Calculated properties

- Cs6H3Br2Cl in C2/m: r²SCAN+rVV10 volume 38.1 A^3/atom
- CdTcF6 in R-3, #148: r2SCAN magnetic moment 0.38 Bohr magnetons per atom
- Am3AsSe2 in Immm, #71: r²SCAN+rVV10 Am spin moment magnitude (with SOC) 6.11 μ_B, As spin moment magnitude (with SOC) 0.17 μ_B, total spin magnetic moment with spin-orbit coupling 19.55 μB per formula unit
- K2NpS4 in I4/mmm, #139: HSE06 computed minimum direct band gap 1.04 eV
- alpha-Ga4GeO8 in C2/m: HSE06 computed minimum direct band gap 4.27 eV, computed band-gap energy (incl. SOC) 4.25 eV
- Ta2RuAu in I4/mmm: r2SCAN electronic density of states N(EF) with SO coupling 0.68 per eV per atom
- Tl2BaP4O12 in I-4: r2SCAN Eg (r2SCAN, no SOC) 4.84 eV
- Nd4PdO7 in P-1: r²SCAN shifted to the HSE06 gap (remark: 4f levels left out) direct optical absorption onset E_onset at 1 μm⁻¹ 2.85 eV, computed blueshift of the absorption onset from the bandgap 0.18 eV, direct optical absorption onset E_onset at 10 μm⁻¹ 4.20 eV, direct contribution to the absorption coefficient at 589 nm 0.00 per μm, photovoltaic efficiency limit of a 0.5 μm film from direct optical transitions 6.1 %
- AgPd2F6 in C2/m, #12: r2SCAN E_VBM − E_VBM(opposite spin) 0.05 eV, width of the fully spin-polarized energy window above the CBM 1.25 eV
- La2Rh3InGe4 in P-4m2, #115: r2SCAN N_5d(EF) of La in states/(eV·La atom) 0.59, N_4f(EF) of La in states/(eV·La atom) 0.090, N_4d(EF) of Rh in states/(eV·Rh atom) 0.57, N_5s(EF) of In in states/(eV·In atom) 0.018, N_5p(EF) of In in states/(eV·In atom) 0.21, N_4s(EF) of Ge in states/(eV·Ge atom) 0.029
- Sr2AgAl7 in P4mm, #99: r2SCAN G-modulus 41.2 GPa, Young's modulus 101 GPa, Poisson ratio 0.23, D_calc 3.58 g/cm^3, incompressibility K 61.9 GPa, universal elastic anisotropy (AU) 0.12
- LaNb3O9 in C2/m, #12: r2SCAN D_calc 5.07 g/cm^3
- C3H11AlOSi in C2/c, #15: r²SCAN+rVV10 electron band mass 0.98 m_e
- Fr4KCl5 in Immm, #71: r²SCAN+rVV10 distance to the convex hull 55 meV atom⁻¹, D_calc 4.47 g/cm^3, formation energy E_f calculated with spin–orbit coupling (SOC) -2.216 eV atom⁻¹
- CaIn in I4/mmm, #139: r2SCAN In-site Vzz -1.26 ×10²¹ V/m², asymmetry parameter η of the In EFG tensor 0.56, absolute value of eQV_zz/h at the indium nucleus 23.6 MHz, highest NQR transition frequency for In 3.83 MHz
- Lu2Ta2O7Cl2 in C2/m, #12: r2SCAN absolute value of eQV_zz/h at the tantalum nucleus 867 MHz, highest NQR transition frequency for Ta 186 MHz, Cl-site Vzz -4.57 ×10²¹ V/m², asymmetry parameter η of the Cl EFG tensor 0.66, absolute value of eQV_zz/h at the chlorine nucleus 9.03 MHz, highest NQR transition frequency for Cl 4.84 MHz